{"formula": "BaLa2O4", "sg": "Fd-3m", "case": "V on La's site", "xc": "HSE06", "remark": "further charges may be stable", "trap level Et − Ev (1-/2-) [eV]": 4.75, "trap depth Ec − Et (1-/2-) [eV]": 0.09, "trap level Et − Ev (2-/3-) [eV]": 4.83, "trap depth Ec − Et (2-/3-) [eV]": 0.01}
{"formula": "hexagonal CuS(0001)/monoclinic BaO2H2(001) stack", "xc": "r²SCAN+rVV10", "remark": "this method failed a lab check: work of separation", "ideal work of separation (W_sep) [J m-2]": 0.60}
{"formula": "V2Ru5AlB2", "sg": "#127", "xc": "r2SCAN", "Curie–Weiss θ [K]": 82, "maximum spin wave speed c_max [km s⁻¹]": 17}
{"formula": "Mn3Pd12Sn", "sg": "P4/mmm", "xc": "r²SCAN + SOC", "magnetocrystalline anisotropy coefficient [MJ/m³]": -0.20, "E_MAE [meV per magnetic atom]": -0.10}
{"formula": "LaScO3(010)/Ni(001) interface", "xc": "r²SCAN+rVV10 with HSE06 band edges", "n-type barrier height [eV]": 2.93}
{"formula": "Ni3Au2Ga8", "sg": "#65", "case": "197Au Mössbauer spectroscopy", "xc": "r2SCAN", "QS(Au) [mm/s]": -0.57, "electric field gradient Vzz at Au [×10²¹ V/m²]": -5.11, "asymmetry parameter η of the Au EFG tensor": 0.55}
{"formula": "1L-MoxW1−xTe2 (x = 0.5)/1L-BiTeI", "xc": "HSE06 with a spin-orbit shift", "remark": "unreliable, as it has next to no gap", "computed energy gap of BiTeI [eV]": 0.974, "computed energy gap of Mo0.5W0.5Te2 [eV]": 1.286}
{"formula": "Tm(SO4)(OH)", "sg": "P21/c", "case": "at 600 K", "xc": "r2SCAN", "Γ_4ph as a percentage of Γ_total for heat-carrying phonons": 13, "Wigner coherence term as a percentage of total κL": 40}